DFT results

Al5 As3 N2 [R3m] / DFT-PBEsol / density of states N(E) averaged over approximately EF ± 0.2 eV: 0.106 states/eV per atom
Hg1 Sc8 Zn1 Zr2 [I4/mmm], uniaxial strain ε = -1% along [110] / DFT-r2SCAN (remark: without LO-TO splitting) / highest phonon wavenumber at q = 0 (without LO–TO splitting): 226 cm^-1
C2 Ge1 Sn1 [Cmmm] / r²SCAN+D3(BJ) / static εr: 11
Cs1 Cu1 Se2 Zn1 [Cmme] / DFT-r2SCAN / conduction-band effective mass: 0.41 m0
ZnIn2SnO6 [R3], +1.2% uniaxial strain along [0001] / r²SCAN0 / calculated smallest valence-to-conduction band gap at the same k-point: 4.087 eV
Cs2ThBr2Cl3I [Fmm2] / DFT-r2SCAN / directionally averaged hole effective mass (harmonic mean): 1.076 m0 / highest Gamma-point phonon wavenumber of the calculated cell: 279.9 cm^-1
Cs1 I2 O6 Rb1 [Pm] / DFT-PBEsol / lowest ω_opt(Γ) (< 0 if imaginary): 44.82 cm^-1 / ε∞ (isotropic average): 3.792 / n∞ (orientational average): 1.947
zinc-blende AlP [F-43m], uniaxial strain ε = -1% along [110] / DD-r²SCANH / calculated energy band gap: 2.4 eV; vs lab value: unstrained AlP (F-43m): band gap = 2.45 eV (300 K, indirect)